{"compound": "YMgNiCu", "space_group": "F-43m, No. 216", "method": "r2SCAN meta-GGA", "reflectance at a wavelength of 450 nm [%]": 43, "reflectance at a wavelength of 550 nm [%]": 67, "reflectance at a wavelength of 633 nm [%]": 63, "reflectance at a wavelength of 650 nm [%]": 63}
{"compound": "BaLaMg2In2", "space_group": "P-3m1, No. 164", "method": "r2SCAN meta-GGA", "σ_abs/V for a small spherical nanoparticle in water at λ = 400–700 nm [μm²/μm³]": 19, "σ_abs/V for a small spherical nanoparticle in water at λ = 700–1350 nm [μm²/μm³]": 5.3}